Simulation summary

rigid-ion Morse (force field) predicts that orthorhombic SrSnO$_{3}$ [Pnma, no. 62] has an energy relative to the Pm-3m structure of -4.66 meV/atom.